| Crystal | System | Functional | Remark | As 3d binding energy shift with respect to the pristine bulk [eV] | As 3d initial-state CLS vs. defect-free bulk [eV] | Final-state contribution to the As 3d core-level shift relative to the perfect crystal [eV] |
|---|---|---|---|---|---|---|
| gallium arsenide | nearest-neighbor V_{As}–Si_{As} pair, charge +2, atom: As with 4 Ga at 2.39 to 2.50 Å, 4.0 Å from the defect | r²SCAN ΔSCF | such values missed their lab check; one k-point can split like atoms by about 0.3 eV | 0.61 | 0.63 | -0.02 |